Fe adatom on Pt(100) / r²SCAN+rVV10 / closest Pt separation at the diffusion saddle point (lowest-barrier hop): 2.30 Å / height above the topmost atom of the clean surface at the saddle point of the lowest-barrier hop: 1.76 Å / net Bader charge at the saddle point of the lowest-energy hopping path: 0.80 e / adatom spin moment magnitude (Hirshfeld) at the lowest-barrier hopping saddle point: 3.78 μ_B